Simulation summary

formula & symmetry & system & theory & remark & result \\
\hline
AlGaNP & Pmn2$_1$, No. 31 & point defect Mn$_{\mathrm{Al}}$, 12.5% Mn doping & DFT (r2SCAN) & - & calculated largest gap near E$_F$ 0.270 eV; calculated HOMO-LUMO gap 0.270 eV \\
Li$_2$NaSb & Fm$\bar{3}$m, No. 225 & point defect v$_{\mathrm{Sb}}$ (q = 0), 32-atom simulation cell & mBJ & doubtful: the moment doesn't fit the electron count, so bands are partly filled on this k-mesh & calculated largest gap near E$_F$ 0.626 eV; calculated HOMO-LUMO gap 0.000 eV \\
FI$_2$La & - & nanosheet & DFT (LDA) & - & calculated largest gap near E$_F$ 2.596 eV; calculated HOMO-LUMO gap 2.596 eV \\
In$_2$SSe$_3$Zn & P1, No. 1 & point defect Se$_{\mathrm{S}}$ (q = 0), 35-atom simulation cell & hybrid DFT (HSE06) & - & calculated largest gap near E$_F$ 2.033 eV; calculated HOMO-LUMO gap 2.033 eV \\
WMoSSe3 & P2/m & Cl substituting for Se (site 3 of 3), 1 in 12 & HSE06+D3(BJ) & - & calculated largest gap near E$_F$ 0.721 eV; calculated HOMO-LUMO gap 0.000 eV \\
YAP (yttrium monoaluminate) & - & point defect H$_{\mathrm{O}}$ (5-fold site), 8.33% H doping & GW (G0W0@r2SCAN) & - & calculated largest gap near E$_F$ 4.400 eV; calculated HOMO-LUMO gap 1.865 eV \\
Hg$_2$InAlCl$_4$ & #8 & - & hybrid DFT (HSE06) & - & calculated largest gap near E$_F$ 1.516 eV; calculated HOMO-LUMO gap 1.516 eV \\
CaZrSi2O7 & C2 & - & AM05 & - & calculated largest gap near E$_F$ 4.809 eV; calculated HOMO-LUMO gap 4.809 eV \\
BeCdSe$_2$ & I$\bar{4}$2d, No. 122 & - & mBJ & - & calculated largest gap near E$_F$ 2.941 eV; calculated HOMO-LUMO gap 2.941 eV \\
tavorite-type FO$_4$PV & - & point defect Ti$_{\mathrm{V}}$, on 1 of 4 sublattice sites & Hartree-Fock & doubtful & calculated largest gap near E$_F$ 12.69 eV \\
Sc2InAl3N6 & P-3m1 & B substituting for Al (site 2 of 2), 1 in 12 & DFT-PBEsol & - & calculated largest gap near E$_F$ 0.457 eV; calculated HOMO-LUMO gap 0.457 eV \\
ordered InSe$_{0.75}$S$_{0.25}$ & - & point defect Cl$_{\mathrm{S}}$ (site 2 of 2) in a sheet, on 1 of 4 sublattice sites & hybrid DFT (HSE06) & - & calculated largest gap near E$_F$ 2.005 eV; calculated HOMO-LUMO gap 0.000 eV \\